Computed values

Crystal; Space group; Case; Functional; Mean nearest-neighbour (NN) spacing [Å]; Separation of the film's two opposite outermost atomic planes [Å]; Minimum interatomic distance [Å]
TiHfTe4; Imma, #74; (110) face, d_slab = 11.0 Å; DFT-r2SCAN; 2.737; 9.056; 2.645